Compound	System	Method	Remark	Result
pristine p(2×2)-reconstructed Si(100) with buckled dimers	surface Si atom (bonded to 3 Si, and to O of the adsorbate; 0.2 Å below the adsorbate-free surface's top heavy atom) beside reacted SiMe3(OMe) (split into C3H9OSi (on Si) and CH3 (on Si)), coverage 0.85 per nm²	HSE06 ΔSCF on r2SCAN+rVV10 geometries	its lab check passed, but had no case like this; other products may be lower	Si 2p3/2 core ionization energy (relative to the vacuum level of the surface with no adsorbate, calibrated using one experimental peak) 105.30 eV; Si 2p3/2 binding energy shift relative to the substrate peak 1.00 eV
a-Si3N4 surface at coverages of 4.3 nm⁻² for NH2 and 4.3 nm⁻² for NH	surface Si atom (bonded to 3 N, and to O of the adsorbate; 2.3 Å below the adsorbate-free surface's top heavy atom) beside reacted benzaldehyde (inserted into a surface Si-N bond), coverage 0.86 per nm²	PBEsol ΔSCF on r2SCAN+rVV10 geometries	its lab check passed, but had no case like this; one small patch, and a learned potential made the glass; the surface is metastable, as it has a lower form; other products may be lower	Si 2p3/2 core ionization energy (relative to the vacuum level of the surface with no adsorbate, calibrated using one experimental peak) 105.30 eV; Si 2p3/2 binding energy shift relative to the substrate peak 0.19 eV
SiO2(101) (α-cristobalite, single SiOH: 4.9 nm⁻²)	Si atom (in C3H9OSi; bonded to O and 2 C, and to O of the surface) of the adsorbed product of the step O-SiMe3* + H2O2 → O-SiMe2(OMe)* + H2O (earlier: SiMe3(NMe2) binds at O-H and loses NMe2 as HNMe2), coverage 0.61 per nm²	r2SCAN ΔSCF on r2SCAN+rVV10 geometries	its lab check passed, but had no case like this; the product may have lower forms	Si 2p3/2 core ionization energy (relative to the vacuum level of the surface with no adsorbate, calibrated using one experimental peak) 107.33 eV; Si 2p3/2 binding energy shift relative to the substrate peak -1.31 eV; initial-state contribution to the substrate-referenced silicon 2p3/2 binding-energy shift -1.19 eV; final-state contribution to the Si 2p3/2 core-level shift relative to the substrate peak -0.12 eV
NiSi(010) (clean surface, Pnma indexing, b = shortest axis)	surface Si atom (bonded to 4 Ni and Si, and to F of the adsorbate; 0.1 Å above the adsorbate-free surface's top heavy atom) beside reacted CF3 (split into CF2 (on Si) and F (on Si)), coverage 0.89 per nm²	RPBE ΔSCF on r2SCAN+rVV10 geometries	its lab check passed, but had no case like this; the thin slab distorts; the surface is metastable, as it has a lower form; other products may be lower	Si 2p3/2 core-level binding energy (CLBE, Fermi-level reference, aligned to one measured peak) 100.02 eV; Si 2p3/2 binding energy shift relative to the substrate peak 0.34 eV
clean CoSi2(111) surface with Si–Co–Si trilayer termination	surface Si atom (bonded to H, 3 Co and 3 Si; 0.1 Å below the adsorbate-free surface's top heavy atom) beside reacted SiH3(NEt2) (split into C4H12NSi (on Co and Si) and H (on Co and Si)), coverage 0.91 per nm²	PBEsol ΔSCF on r2SCAN+rVV10 geometries	its lab check passed, but had no case like this; other products may be lower	Si 2p3/2 core-level binding energy (CLBE, Fermi-level reference, aligned to one measured peak) 99.35 eV; Si 2p3/2 binding energy shift relative to the substrate peak -0.23 eV
Ru(0001)-p(2×2)-O (θ = 1/4, hcp sites)	Si atom (bonded to N and 3 C) of intact adsorbed SiMe3(NEt2), coverage 0.99 per nm²	PBEsol ΔSCF on r2SCAN+rVV10 geometries	its lab check passed, but had no case like this; the hole is probably overscreened in this small cell	Si 2p3/2 core-level binding energy (CLBE, Fermi-level reference, aligned to one measured peak) 100.42 eV
adsorbate-free Ir (111) facet	Si atom (bonded to 2 F, and to 2 Ir of the surface) of intact adsorbed SiF2, coverage 0.98 per nm²	RPBE ΔSCF on r2SCAN+rVV10 geometries	its lab check passed, but had no case like this	Si 2p3/2 core-level binding energy (CLBE, Fermi-level reference, aligned to one measured peak) 100.58 eV